Formula, System, Functional, Remark, Shortest bond length between an C atom of the adsorbate and an Ti atom of the surface [angstrom], Shortest bond length between an C atom of the adsorbate and an O atom of the surface [angstrom], Largest-magnitude change in C-F bond length on adsorption (signed) [angstrom]
"CF₂/O-terminated TiN(111), O filling the next N layer, one in three O bearing H", "coverage 1.08 per nm², intact", r2SCAN+rVV10, "an idealized termination; at best metastable, as a reacted form is lower in r2SCAN+rVV10", 2.12, 1.38, 0.063